compound & symmetry & functional & remark & energy of mixing from V3MoO6 and Ta3MoO6 in the R3 structure [meV/atom] \\
\hline
Ta2VMoO6 & R3, #146 & PBEsol & doubtful: the cell and its end members may not have kept one structure & -50.75 \\